Calculated properties

With LDA, we obtain for Ca4As2BrI in R-3m a lowest optical phonon at the zone centre (negative if imaginary) of 51.52 cm⁻¹. Calculations on SrMgS2O8 in #148 with HISS (remark: doubtful) yield a hole mass (harmonic mean over directions) of 3.100 m_e. With r2SCAN+D4, we obtain for ZnCdTe2 in Pmc21 a highest zone-centre vibration of the computed cell of 179.5 cm⁻¹. With HSE06, we obtain for AuMg5 in #189 a lowest optical phonon at the zone centre (negative if imaginary) of 76.81 cm⁻¹. Calculations on TaBiV2O10 in #38 with PBEsol (remark: doubtful) yield a hole mass (harmonic mean over directions) of 1.899 m_e. Calculations on ScAuZnIn in #216 with PBEsol yield a density of states within about 0.2 eV of the Fermi level of 0.332 states/eV per atom, a mean Fermi velocity of 7.700 10⁵ m/s, a shear modulus (Hill average) of 29.06 GPa, a Young's modulus (Hill average) of 79.62 GPa, an elastic constant C11 of 116.5 GPa and an elastic constant C12 of 94.94 GPa. With r2SCAN, we obtain for Ge4SnSSe4 in #160 (+2.25% uniaxial strain along [1-100], other dimensions held) a mean distance to the nearest neighbour of 2.643 Å, a shortest distance from Se to its first shell of neighbours of 2.633 Å and a longest distance from Se to its first shell of neighbours of 3.221 Å. Calculations on KHI2 in #140 with r2SCAN+D3(BJ)-ATM yield a mean electronic relative permittivity of 3.325, a long-wavelength refractive index (mean over directions) of 1.823 and a birefringence (extraordinary less ordinary index) of -0.267. With r2SCAN, we obtain for Lu3AsS2 in #164 a formation energy of -1.99 eV per atom. Calculations on Pt2Cu5Ag in I4/mmm with PBEsol yield a bulk modulus of 189 GPa. With M06-HF, we obtain for Cs2YbCl4 in #139 (at 3 GPa) (remark: 4f levels left out) a calculated band gap of 11.12 eV. Calculations on SrRhSi in #129 with r2SCAN (remark: without LO-TO splitting) yield a highest zone-center phonon of 358 cm⁻¹. With PBEsol, we obtain for Al2ScSn in P4/mmm (on the lattice of Mg2ScSn) a phonon-limited resistivity at 300 K of 20.4 μΩ cm. With PBEsol, we obtain for anti-K2NiF4-type Ca4Sb2O (remark: doubtful) a mean electronic relative permittivity of 9.264 and a long-wavelength refractive index (mean over directions) of 3.044. With HSE03, we obtain for MgCuZn2 in #123 a calculated band gap of 0.00 eV. Calculations on LaScP in #139 with r2SCAN-L (remark: doubtful: the cell isn't fully relaxed) yield a volume of 23.5 Å³ per atom. Calculations on ScY2AlN4 in #10 with r2SCAN yield a formation energy of -1.74 eV per atom. Calculations on Sr2TiSnO6 in I4/m with LDA yield a volume of 12.2 Å³ per atom. With LDA, we obtain for Sc2SiS in #166 (remark: doubtful: it includes the strain energy of another functional's geometry) a formation energy of -1.40 eV per atom. With SevenNet-0+D3(BJ) (machine-learned potential), we obtain for BiSbSSe2 in C2/m a volume of 26.3 Å³ per atom. With PBEsol, we obtain for GaAl2As3 in #21 (remark: doubtful) a mean electronic relative permittivity of 10.75, a mean lattice thermal conductivity at 300 K of 31.76 W/(m K), a mean lattice thermal conductivity at 300 K with a single isotope of each element of 32.03 W/(m K) and a long-wavelength refractive index (mean over directions) of 3.279. Calculations on silver metaborate in #12 with PBEsol (remark: without LO-TO splitting) yield a highest zone-center phonon of 1216 cm⁻¹. With r2SCAN+SOC, we obtain for tungsten diboride in #59 a density of states within about 0.2 eV of the Fermi level of 0.140 states/eV per atom. With PET-OMAD-S (machine-learned potential), we obtain for Y2ZrN3 in P-3m1 (at 16 GPa) a volume of 12.3 Å³ per atom.